When GdO2 [C2/m] is calculated with PBEsol, the magnetic moment is 2.3 μ_B/atom.